With r2SCAN, we obtain for monoclinic Ga2Al3O8 (C2/m, monoclinic) (+2% biaxial strain in the (010) plane) a mean atomic volume of 10.0 Å^3/atom.
Calculations on monoclinic Sn3Si5GeC3 (Cm, monoclinic) with SevenNet-l3i5 (machine-learned potential) yield a mean atomic volume of 18.0 Å^3/atom.
Calculations on monoclinic Co2Fe3 (C2/m, monoclinic) (+1.2% biaxial strain in the (001) plane) with PET-OMat-S (machine-learned potential) yield a mean atomic volume of 11.6 Å^3/atom.
Calculations on trigonal TaCrSiC3 (P3m1, trigonal) with HISS yield a lowest zone-center optical phonon frequency (negative if imaginary) of 87.37 1/cm.
With AM05, we obtain for cubic La3Cd (Pm-3m, cubic) an enthalpy of formation of -0.13 eV per atom.
With HISS, we obtain for tetragonal MnNi4 (I4/m, tetragonal) (remark: doubtful: it relaxed to a cell whose proportions differ from the given one's by over 8%) a mean atomic volume of 12.2 Å^3/atom.
With MS-B86bl, we obtain for tetragonal CsCuC2 (P4_2/mmc, tetragonal) (+1.5% uniaxial strain along [110], other dimensions held) a total energy per atom referenced to zero strain of 1.282 meV atom⁻¹ and a σ (uniaxial, tension positive) of 1.056 GPa.
With PBEsol, we obtain for orthorhombic SrMnSnSb (Cmcm, orthorhombic) a bulk elastic modulus of 53 GPa.